First-principles data

According to DFT-r2SCAN, Nb at the symmetric [1-210] tilt grain boundary with (10-11) boundary plane in hcp Ru (substituting on the most open Ru site, one solute atom per 0.66 nm²) (remark: this method missed its lab check) has a segregation energy relative to a substitutional site in bulk Ru (negative = favorable segregation) of -0.41 eV.